Calculated properties

PBE0-D3(BJ)//ωB97X-D3(BJ) run on gas-phase ion-pair formation e⁻ + Pd(allyl)H → PdH⁻ + allyl⁺ + e⁻ (remark: not checked against measurements) finished: thermochemical reaction threshold ΔE(0 K) = 9.10 eV
GGA-PBEsol run on wurtzite AlN with O on 6.25% of the anion sites and compensating vacancies on 2.08% of the cation sites, stress-free, Al47N45O3 cell, single domain (remark: the same calculation in r2SCAN+rVV10 missed its lab check) finished: 33 component of the piezoelectric strain tensor d = 6.3 pm/V, 31 component of the piezoelectric strain tensor d = -2.7 pm/V, 15 component of the piezoelectric strain tensor d = -3.3 pm/V, d33,f with in-plane substrate clamping, along c = 4.63 pm/V
PBE0-D3(BJ)//ωB97X-D3(BJ) run on the gas-phase dissociative ionization e⁻ + HfH2 → HfH⁺ + H + 2 e⁻ (remark: not checked against measurements) finished: thermochemical reaction threshold ΔE(0 K) = 9.66 eV
ωB97M-V//ωB97X-D3(BJ) run on Cl⁺ elimination from GeH2Cl2⁺ in vacuum to yield GeH2Cl (remark: not checked against measurements) finished: dissociation energy (T = 0 K) = 6.15 eV
ωB97M-V//ωB97X-D3(BJ) run on gas-phase dissociative electron attachment e⁻ + BMeI2 → BMeI + I⁻ (remark: not checked against measurements) finished: thermochemical reaction threshold ΔE(0 K) = 0.57 eV
DD-RSH-CAM run on monoclinic ZrO2 in P21/c, interstitial Cr finished: d_NN(Cr–O) at q = +4 = 1.79 angstrom, d_NN(Cr–O) at q = +3 = 1.89 angstrom, d_NN(Cr–O) at q = +2 = 1.94 angstrom, d_NN(Cr–O) at q = +1 = 1.97 angstrom, d_NN(Cr–O) at q = 0 = 1.97 angstrom, d_NN(Cr–O) at q = -1 = 1.99 angstrom
PBE0-D3(BJ) run on the gas-phase reaction GeH3(SiMe3) → GeH2 + SiHMe3 (remark: not checked against measurements) finished: ΔrH(298 K) = 178.1 kJ mol⁻¹, reaction entropy ΔS_r (298 K, 1 bar) = 149 J/(mol K)
r2SCAN+rVV10//rev-vdW-DF2 run on the reaction Rh(C2H4)2(acac)* + O* → Rh(CH3C(O)CHC(CH2)O)(C2H4)2* + OH* on Rh(111), acac: acetylacetonate (remark: the same calculation in rev-vdW-DF2 missed its lab check; the slab's lower magnetic state isn't used) finished: activation energy relative to the separately adsorbed reactants = 1.10 eV
r2SCAN+rVV10 run on bare α-Al2O3(0001), etch step CH2F2(g) → CH2F (on 1 O) + F (on 1 Al) (CH2F2 breaking its C-F bond), 1.37 nm² cell (remark: charges from the smooth valence density) finished: summed Bader partial charge of the atoms supplied by the gas (transition state) = -0.11 e, combined Bader charge of the atoms originally in the gas phase, with the products still adsorbed = -0.28 e
r2SCAN-D4/SMD//B3LYP-D4 with 12 explicit outer waters run on equilibrium in water between reactants [TeO(OH)5]⁻ + H3PO4 and products [Te(HPO4)(OH)5]⁻ + H2O, ligand, in any protonation state: phosphate (remark: not checked against measurements, and ωB97M-V/SMD's mean absolute error on binding constants is 1.8 log units) finished: decimal logarithm of the equilibrium constant K at 25 °C = -2.1
r2SCAN-D4/SMD//B3LYP-D4 run on aqueous reaction of HF2⁻ with [B(OH)F2-OSiH3]⁻ (a cluster representing borosilicate glass) that breaks the B–O bond, explicit solvation by 3 extra waters, 1 molar etchant, dissociative channel (remark: this method missed its lab check; continuum solvation is poor at so high a charge) finished: Gibbs free energy of the reactant complex relative to the separated reactants at 25 °C = 16.1 kJ mol⁻¹, ΔG(separated reactants → intermediate) for bond cleavage without replacement at 25 °C = 73.4 kJ mol⁻¹, product-complex free energy at 25 °C, referenced to the free reactants = 3.6 kJ mol⁻¹
RPBE on rescaled rev-vdW-DF2 geometries run on Cu(100) with one top-layer Cu atom replaced by W (remark: the same calculation in rev-vdW-DF2 missed its lab check on pure metals) finished: E_sub (W replacing Cu, solid W and Cu as references) = 3.29 eV, segregation energy relative to the equivalent site 5.4 Å below the surface (negative if this site is favored) = 1.26 eV
GGA-PBEsol run on rutile TiO2 with 2 Ti replaced by Al and 2 interstitial hydrogen in a supercell of 8 formula units, most stable of the configurations tested, unstressed P1 structure, axes as in ideal rutile with a ≤ b (remark: the same calculation in r2SCAN+rVV10 missed its lab check; undoped rutile TiO2 comes out much too soft) finished: frequency of the soft mode polarized along a = 152 cm^-1, frequency of the b-polarised soft phonon = 112 cm^-1, soft-mode frequency along the c axis = 128 cm^-1, relative contribution of the soft mode to the lattice dielectric constant along a = 0.20, soft-mode share of the b-axis lattice permittivity = 0.32, soft-mode fraction of the ionic dielectric tensor component ε_ion,cc = 0.43
r²SCAN run on non-crystalline In-Zn oxide of metal composition In:Zn = 1:5, Zn atom (neighbours O at 1.93, 1.98, 2.01 and 2.11 Å; H at 1.67 Å; nearest metal In at 2.95 Å; 1.67 Å from the defect) at interstitial H (charge 0; as H on metal; nearest metals Zn at 1.7 Å, Zn at 1.7 Å, Zn at 2.4 Å, Zn at 2.5 Å and Zn at 2.9 Å) (remark: a learned potential made the glass; the structure isn't a minimum in HSE06; this form is never the stable one in HSE06) finished: atomic s spin population ρ_s in the PAW sphere = -0.010 electrons, p component of the local spin magnetization in the PAW sphere = 0.002 electrons, d component of the site-projected spin magnetisation (PAW sphere) = 0.081 electrons
ωB97M-V/C-PCM//B3LYP-D4 run on aqueous cleavage of the Ga-O bond of Ga(OH)2(H2O)-OIn(OH)2(H2O) (a cluster model of an oxide of In, Ga, Zn or Sn, such as IGZO or ITO) by oxalic acid, with 3 extra explicit water molecules and 1 M etchant, route where the new group first attaches to the metal (remark: this method missed its lab check; includes the metal's uptake of water; the metal may hold too few waters; forms with a further bridge, which can be much lower, were left out) finished: product-complex free energy at 25 °C, referenced to the free reactants = -12.4 kJ mol⁻¹
LAK on r2SCAN geometries run on non-crystalline Ga-Zn oxide of metal composition Ga:Zn = 1:2, O atom (bonded to 1 Ga and 3 Zn; 2.99 Å from the defect) at interstitial H (charge -1; as a hydroxyl; nearest metals Zn at 2.4 Å, Ga at 2.5 Å, Zn at 2.5 Å, Zn at 2.5 Å and Ga at 3.0 Å) (remark: such values missed their lab check; a learned potential made the glass; metals trap two of the electrons, and in HSE06 such forms are almost never as stable as charge +1) finished: ¹⁷O quadrupolar coupling constant C_Q = -3.10 MHz
optB88-vdW//rev-vdW-DF2 run on Al(CH3CH(CH2)CH3)2 + TiI4 → Al(CH3CH(CH2)CH3)2I + TiI3 (all species adsorbed, γ-TiAl(110), Al termination) (remark: the same calculation in rev-vdW-DF2 missed its lab check; an adsorbed state has a lower form, perhaps behind a barrier; the program warned about an electronic state; close to its periodic image, so may depend on the cell's size; a lower minimum lies just before the saddle; no saddle was found on the path; the top lies below the separated reactants or products) finished: energy barrier of the proposed pathway from the isolated adsorbed reactants = -1.34 eV
scalar-relativistic r2SCAN run on isolated neutral Ar–Ag atom pair, lowest of the calculated electronic states finished: HOMO level at 2 Å separation = -3.93 eV, HOMO level at 2.2 Å separation = -4.09 eV, HOMO level at 2.4 Å separation = -4.26 eV, HOMO level at 2.6 Å separation = -4.43 eV, HOMO level at 2.8 Å separation = -4.57 eV, HOMO level at 3 Å separation = -4.68 eV
HISS run on a-HfO2/a-Al2O3 interface with a nearby oxygen vacancy, interface 2, depth 1.9 Å into a-Al2O3, CN(Al) = 3, CN(Hf) = 1 (remark: one site in one model; a metastable level in HSE06; not converged with the cell's size; the same calculation in HSE06 missed its lab check) finished: defect level (+1/0) above E_V of a-HfO2 = 3.65 eV
HSE run on Au4Al in P213, r2SCAN structure finished: average carrier speed at the Fermi level = 6.59 ×10⁵ m/s
HISS + one-dimensional multiphonon theory with HSE06 coupling run on monoclinic HfO2, Zr-H pair (Zr_Hf–H_i), net magnetization 1 μB (q = 0), 0 μB (q = -1), metastable geometry for q = -1 (remark: one charge is never the lowest (negative U); a lower electronic state was found; near or past the s-wave limit, so it only shows fast capture; such values missed their lab check badly, and real capture can be far faster) finished: direct nonradiative multiphonon electron capture cross section at T = 300 K, initial charge state 0 = 4.5e-16 cm²
harmonic transition-state theory on rev-vdW-DF2 run on surface step CH3N(C)CH3* + O* → CH3N(C)CH2* + OH* on the (110) face of tungsten (remark: this method missed its lab check on barriers) finished: log10(k_f/s⁻¹) at 200 °C, per site at unit coverages = -1.3, log10(k_f/s⁻¹) at 300 °C, per site at unit coverages = 1.1, log10(k_f/s⁻¹) at 400 °C, per site at unit coverages = 2.8, log10 of the reverse rate coefficient in s⁻¹ per surface site at 300 °C, for unit coverages of the reacting species = 9.3
rev-vdW-DF2//r2SCAN+rVV10 run on amorphous InGaZnO4 with 6.9 OH per 100 Å² of surface, reaction HfCl4 → HfCl3* + Cl* at a full inhibitor layer of butanethiol (bound by BuSH + OH* → C4H9S* + H2O; 5.2 per nm²), simulation cell cross-section 1.16 nm² (remark: not checked against measurements; a surface atom is drawn up, over an unknown barrier; one patch of a glass that a learned potential made; the slab has a lower form; the top may be a constrained point on the way into the layer) finished: ΔE‡ relative to the separated reactants = 0.92 eV, ΔE‡ shift of the TS level by the inhibitor (inhibited − uninhibited, best site on each) = 2.43 eV
RPBE + dilute-defect thermodynamics run on Al2Y in Fd-3m, Al vacancy (VAl) (remark: not checked against measurements) finished: effective energy of formation of the defect at low temperature, stoichiometric crystal = 1.59 eV